DFT results

Within LAK ΔSCF on r2SCAN geometries, a Zn atom (neighbours O at 1.85, 1.90, 2.06 and 2.10 Å; nearest metal Zn at 2.93 Å) in amorphous InGaZnO4 of low density (5.24 g/cm³) (defect-free, quenched sample 4) (remark: not checked against measurements; a learned potential made the glass) is found to have an E_B(Zn 2p) − ⟨E_B(Zn 2p, defect-free film)⟩ of -0.05 eV.